Calculated properties

formula	space group	functional	remark	enthalpy of formation [eV atom⁻¹]
Co3SeSn2S	R3m, No. 160	PBEsol	-	-0.36
AgInSn	F-43m, No. 216	PET-MAD-S 1.6 (machine-learned potential)	-	0.13
Na5Cl4Br	R-3m, No. 166	BLYP	doubtful: it includes the strain energy of another functional's geometry	-1.87
Mn2FeCo	P4/mmm, No. 123	SevenNet-0 (machine-learned potential)	-	0.01
yttrium niobate	P-4m2, No. 115	PBE	-	-2.91
VCr3N4	Pmmm, No. 47	PET-OMat-S (machine-learned potential)	not the ground state	-0.59
AuCu3In4	P3m1, No. 156	PBEsol	-	0.13
CdCu3S2Se2	P3m1, No. 156	PET-OMAD-S (machine-learned potential)	-	-0.20
Hf3Mo3Sn2	R32	SevenNet-l3i5 (machine-learned potential)	-	-0.22
NbRhCoAg	Pmmm, No. 47	MACE-MPA-0 (machine-learned potential)	-	0.03
SrCuPbO4	I4mm	SevenNet-l3i5 (machine-learned potential)	-	-1.27
Cd4S2TeSe	P-4m2	PBEsol	-	-0.52
Ta2ZnSi	Pmmm	PET-OMat-S (machine-learned potential)	-	-0.09
Zn4Hg2SeSTe4	C2, No. 5	revTPSS	doubtful: it includes the strain energy of another functional's geometry	-0.30
VNb2CN2	P-6m2, No. 187	PBEsol	-	-0.94
Sc2GaAlO6	Cm	SevenNet-l3i5+D3(BJ) (machine-learned potential)	-	-2.96